Calculated properties

With ωB97M-V//r²SCAN+rVV10, we obtain for O3 adsorbed on bare tetragonal SrTiO3(001), SrO-ended (coverage 0.83 per nm², reacted: split into O (on O and Sr) and O2 (on Sr), 1 O-O bond opened) (remark: the real surface's reconstruction is left out; other products may be lower) a reactive adsorption energy from the gas (negative if exothermic) of -1.74 eV.
Calculations on an ordered monolayer of the carboxylic acid C9H18O2 (R-COOH → RCOO* + ½ H2, R = octyl) on clean Al(111) (packing density 3.63 molecules/nm², 1 per supercell) with rev-vdW-DF2 (remark: not checked against measurements; a thicker slab binds a little more weakly) yield a reaction energy per molecule (from the uncoated surface and the gas, negative if favourable) of -2.38 eV and a reaction energy per area (from the uncoated surface and the gas, negative if favourable) of -8.6 eV/nm².
With ωB97X-D3(BJ), we obtain for the gas-phase abstraction Ru(MeCp)2 + O → Ru(cyclo[C(CH2)CHCHCHCH])(MeCp) + OH a reaction entropy at 298 K and 1 bar of 31.0 J/(mol K) and a zero-point contribution to the reaction enthalpy of -14.4 kJ/mol.
Calculations on Na on Ga's site in zinc-blende GaAs in F-43m (charge -1, spin 1/2, about C3v symmetry, nucleus: Ga with 4 As at 2.41 to 2.47 Å, 6.71 Å from the atom with the most spin, mean of 3 alike) with DD-PBE0 on HSE06 geometries yield a net spin on the atom (in its Voronoi cell) of 0.005 electrons.
With r²SCAN+rVV10, we obtain for a vacancy of Mo beside O on Te's site in free-standing monolayer 2H-MoTe2 (remark: not checked against measurements) a formation energy when neutral (from O2 gas, bcc Mo and solid Te) of 1.72 eV.
With B3LYP-D4/C-PCM, we obtain for TS3 for Si–O bond cleavage in SiF<sub>3</sub>-OSi(OH)<sub>3</sub> (SiO<sub>2</sub> cluster model) by aqueous OH⁻ (1 further explicit water, etchant at 1 mol/L, associative path; at this point: Si-O breaks and H transfer) a Si-O distance (bond to the leaving group) of 2.033 Å and a magnitude of the imaginary frequency of 1176 cm-1.
With HISS, we obtain for a complex of a Sc-on-Ga substitution and F at an interstitial site in wurtzite GaN (N↑ − N↓ equivalent to 1 μB at q = 0 and 0 μB at q = -1) (remark: one charge is never the lowest (negative U)) a mass-weighted displacement ΔQ between the charge states (0/-1) of 5.38 amu^½ Å and a largest displacement of an atom between the charge states (0/-1) of 0.60 Å.
Calculations on Mg,W-codoped polar orthorhombic ZrO<sub>2</sub> (Pca2₁) with 6.25% Mg and 6.25% W on the cation sites (unstressed, a single quasi-random Zr<sub>28</sub>Mg<sub>2</sub>W<sub>2</sub>O<sub>64</sub> supercell, uniform P reversal in which polar and spacer layers trade places) with PBEsol (remark: not checked against measurements) yield an energy of the reversed state relative to the start, with the dopants left in place of 4.2 meV per formula unit and a spontaneous polarization (half the charge switched along c) of 53.2 μC/cm².